Calculated properties

Within TPSS, N$_{6}$NbTa$_{3}$V$_{2}$ (P3, trigonal) (remark: doubtful: it includes the strain energy of another functional's geometry) is found to have an alloy formation enthalpy from the P31m parent compounds TaNbN$_{2}$ and TaVN$_{2}$ of 4.798 meV atom⁻¹.